Computed values

WC gives In3GaS4 [Pm] (remark: doubtful: it includes the strain energy of another functional's geometry) a ΔE_mix vs. Pnnm InS and Pnnm GaS of 8.884 meV/atom.